Calculated properties

CH3(ads) on Rh(100), 1.16 nm² cell by optB88-vdW//rev-vdW-DF2 (remark: a forced packing, past saturation) -> average binding energy per adsorbate at 11.2 per nm², with negative meaning bound -1.59 eV
adlayer of cod on Al/Cu-terminated η2-CuAl(001) (axes b < c < a), 1.23 nm² cell, cod: 1,5-cyclooctadiene by rev-vdW-DF2 (remark: not checked against measurements) -> average binding energy per adsorbate at 0.8 per nm², with negative meaning bound -1.39 eV, average binding energy per adsorbate at 1.6 per nm², with negative meaning bound -1.38 eV, average binding energy per adsorbate at 2.4 per nm², with negative meaning bound -1.32 eV